Ta3WSi2 (Fmm2) / GGA-PBEsol / e-ph coupling constant: 0.605 / mean free path l_e of conduction electrons at 300 K: 3.011 nm
Mo2VN3 (Amm2) / r²SCAN / e-ph coupling constant: 0.728 / mean free path l_e of conduction electrons at 300 K: 3.990 nm
TaRuIrCu (Pmmm, no. 47) / r²SCAN / e-ph coupling constant: 0.400 / mean free path l_e of conduction electrons at 300 K: 4.697 nm
NbZnCu4 (F-43m) / r²SCAN / e-ph coupling constant: 0.410 / mean free path l_e of conduction electrons at 300 K: 3.457 nm